Na2ClBr (R-3m) by GGA-PBE -> atomic volume 25.1 Å³/atom
Na2MgSeS (I212121) by LAK (remark: doubtful: the cell isn't fully relaxed) -> atomic volume 25.8 Å³/atom